1. amorphous InGaZnO4 (cooled at 270 K/ps), O atom (bonded to 1 In and 3 Zn; 2.89 Å from the defect) at an O vacancy (charge 0; the missing O was bonded to 2 In and 2 Zn; nearest metals In at 1.4 Å, Zn at 2.0 Å, Zn at 2.0 Å, Zn at 3.3 Å and Ga at 3.3 Å): LAK on r²SCAN geometries (remark: such values missed their lab check; a learned potential made the glass; the structure isn't a minimum in HSE06; includes a lasting rearrangement of the glass) ¹⁷O quadrupolar coupling constant C_Q -3.71 MHz
2. amorphous In-Zn oxide (In:Zn = 5:1), O atom (bonded to 3 In; 2.73 Å from the defect) at interstitial H (charge -1; as H on metal; nearest metals Zn at 1.6 Å, In at 1.9 Å, In at 2.9 Å, Zn at 3.1 Å and In at 3.5 Å): HSE06 on r²SCAN geometries (remark: such values missed their lab check; a learned potential made the glass; usually not the lowest form at this charge) ¹⁷O quadrupolar coupling constant C_Q 3.46 MHz
3. indium gallium oxide (amorphous, 1 In per 2 Ga), O atom (bonded to 1 In and 2 Ga at 1.88 to 2.06 Å), defect-free, quenched sample 1: r²SCAN with semicore states (remark: such values missed their lab check; a learned potential made the glass) ¹⁷O quadrupolar coupling constant C_Q 4.15 MHz
4. amorphous 2:1:1 indium-gallium-zinc oxide, O atom (bonded to 3 In; 3.81 Å from the defect) at an O vacancy holding one H (charge -1; as H on metal; the missing O was bonded to 3 In and 1 Zn; nearest metals In at 2.0 Å, In at 2.1 Å, Zn at 2.3 Å, In at 2.5 Å and Zn at 3.3 Å): LAK on r²SCAN geometries (remark: such values missed their lab check; a learned potential made the glass; it may ionize in a larger cell; metals trap two of the electrons, and in HSE06 such forms are almost never as stable as charge +1; includes a lasting rearrangement of the glass) ¹⁷O quadrupolar coupling constant C_Q 3.41 MHz
5. amorphous 1:3:2 indium-gallium-zinc oxide, O atom (bonded to 3 Ga and 1 Zn; to 2 Ga and 1 Zn without the defect; 3.76 Å from the defect) at interstitial H (charge -1; as a hydroxyl; nearest metals Ga at 2.4 Å, Zn at 2.6 Å, In at 3.0 Å, Ga at 3.1 Å and Zn at 3.3 Å): HSE06 on r²SCAN geometries (remark: such values missed their lab check; a learned potential made the glass; metals trap two of the electrons, and in HSE06 such forms are almost never as stable as charge +1; includes a lasting rearrangement of the glass) ¹⁷O quadrupolar coupling constant C_Q 3.17 MHz
6. gallium zinc oxide (amorphous, 5 Ga per 1 Zn), O atom (bonded to 2 Ga and 1 Zn; to 3 Ga and 1 Zn without the defect; 2.82 Å from the defect) at interstitial H (charge -1; as a hydroxyl; nearest metals Zn at 2.4 Å, Ga at 2.4 Å, Ga at 2.9 Å, Ga at 3.1 Å and Ga at 3.6 Å): LAK on r²SCAN geometries (remark: such values missed their lab check; a learned potential made the glass; metals trap two of the electrons, and in HSE06 such forms are almost never as stable as charge +1; includes a lasting rearrangement of the glass) ¹⁷O quadrupolar coupling constant C_Q 5.22 MHz
7. amorphous 5:1:3 indium-gallium-zinc oxide, O atom (bonded to 1 In and 3 Zn; to 2 In and 2 Zn without the defect; 3.30 Å from the defect) at an O vacancy holding one H (charge -1; as H on metal; the missing O was bonded to 2 In, 1 Ga and 1 Zn; nearest metals In at 1.8 Å, In at 1.9 Å, In at 2.7 Å, In at 3.3 Å and Ga at 3.6 Å): HSE06 on r²SCAN geometries (remark: such values missed their lab check; a learned potential made the glass; it may ionize in a larger cell; metals trap two of the electrons, and in HSE06 such forms are almost never as stable as charge +1) ¹⁷O quadrupolar coupling constant C_Q -2.22 MHz
8. amorphous 3:1:2 indium-gallium-zinc oxide, O atom (bonded to 2 In and 1 Zn; 3.91 Å from the defect) at interstitial H (charge -1; as H on metal; nearest metals Zn at 1.7 Å, In at 2.0 Å, Ga at 2.9 Å, Zn at 2.9 Å and Zn at 3.2 Å): r2SCAN (remark: such values missed their lab check; a learned potential made the glass; usually not the lowest form at this charge) ¹⁷O quadrupolar coupling constant C_Q -3.35 MHz, EFG asymmetry parameter η 0.82
9. amorphous 4:1:1 indium-gallium-zinc oxide, O atom (bonded to 4 In; 3.97 Å from the defect) at interstitial H (charge -1; as H on metal; nearest metals In at 1.9 Å, In at 2.0 Å, Ga at 2.8 Å, In at 3.0 Å and In at 3.1 Å): LAK on r²SCAN geometries (remark: such values missed their lab check; a learned potential made the glass; usually not the lowest form at this charge) ¹⁷O quadrupolar coupling constant C_Q -1.57 MHz
10. indium zinc oxide (amorphous, 1 In per 1 Zn), O atom (bonded to 2 In and 1 Zn; to 3 In and 1 Zn without the defect; 3.63 Å from the defect) at an O vacancy holding one H (charge -1; as H on metal; the missing O was bonded to 2 In and 1 Zn; nearest metals In at 1.6 Å, In at 1.8 Å, Zn at 2.3 Å, In at 3.2 Å and In at 3.3 Å): HSE06 on r²SCAN geometries (remark: such values missed their lab check; a learned potential made the glass; the structure isn't a minimum in HSE06; it may ionize in a larger cell; metals trap two of the electrons, and in HSE06 such forms are almost never as stable as charge +1; the sign means little, as η is near 1) ¹⁷O quadrupolar coupling constant C_Q -3.64 MHz
11. indium gallium oxide (amorphous, 3 In per 1 Ga), O atom (bonded to 3 In and 1 Ga; 3.57 Å from the defect) at an O vacancy (charge +2; the missing O was bonded to 3 In and 1 Ga; nearest metals Ga at 1.9 Å, In at 2.3 Å, In at 2.5 Å, In at 2.5 Å and In at 3.4 Å): LAK on r²SCAN geometries (remark: such values missed their lab check; a learned potential made the glass; includes a lasting rearrangement of the glass) ¹⁷O quadrupolar coupling constant C_Q -1.81 MHz
12. amorphous 10:1:1 indium-gallium-zinc oxide, O atom (bonded to 4 In; 2.68 Å from the defect) at an O vacancy holding two H (charge +2; as one H on metal and a hydroxyl; the missing O was bonded to 4 In; nearest metals In at 2.1 Å, In at 2.2 Å, In at 2.3 Å, In at 2.3 Å and In at 3.4 Å): r2SCAN (remark: such values missed their lab check; a learned potential made the glass) ¹⁷O quadrupolar coupling constant C_Q -2.03 MHz, EFG asymmetry parameter η 0.70
13. amorphous 5:1:6 indium-gallium-zinc oxide, O atom (bonded to 4 In; 2.90 Å from the defect) at interstitial H (charge +1; as a hydroxyl; nearest metals Zn at 2.5 Å, Zn at 2.6 Å, In at 2.7 Å, In at 3.0 Å and Zn at 3.3 Å): HSE06 on r²SCAN geometries (remark: such values missed their lab check; a learned potential made the glass) ¹⁷O quadrupolar coupling constant C_Q -2.53 MHz
14. amorphous 1:3:6 indium-gallium-zinc oxide, O atom (bonded to 3 Zn; 1.65 Å from the defect) at interstitial H (charge +1; as a hydroxyl; nearest metals Zn at 2.4 Å, Ga at 2.5 Å, Zn at 2.6 Å, Zn at 2.8 Å and Zn at 2.9 Å): LAK on r²SCAN geometries (remark: such values missed their lab check; a learned potential made the glass) ¹⁷O quadrupolar coupling constant C_Q 2.48 MHz
15. amorphous 1:1:4 indium-gallium-zinc oxide, O atom (bonded to 1 In and 3 Zn; 3.34 Å from the defect) at an O vacancy holding one H (charge -1; as H on metal; the missing O was bonded to 4 Zn; nearest metals Zn at 1.5 Å, Zn at 1.7 Å, In at 2.1 Å, Zn at 2.7 Å and Zn at 3.3 Å): HSE06 on r²SCAN geometries (remark: such values missed their lab check; a learned potential made the glass; it may ionize in a larger cell; metals trap two of the electrons, and in HSE06 such forms are almost never as stable as charge +1) ¹⁷O quadrupolar coupling constant C_Q 3.05 MHz
16. amorphous 1:2:1 indium-gallium-zinc oxide, O atom (bonded to 1 In and 2 Ga; 2.99 Å from the defect) at an O vacancy (charge 0; the missing O was bonded to 3 In and 1 Ga; nearest metals In at 1.3 Å, Ga at 2.0 Å, In at 2.4 Å, In at 2.5 Å and Zn at 3.1 Å): r2SCAN (remark: such values missed their lab check; a learned potential made the glass) ¹⁷O quadrupolar coupling constant C_Q 5.56 MHz, EFG asymmetry parameter η 0.17